## Cd3SeTe2 [C222], -4.5% biaxial strain in the (100) plane
bond-order (force field) results
remark: doubtful: it relaxed to a cell whose proportions differ from the given one's by over 8%
energy relative to the unstrained cell: 33.28 meV/atom
mean in-plane stress, positive in tension: -4.117 GPa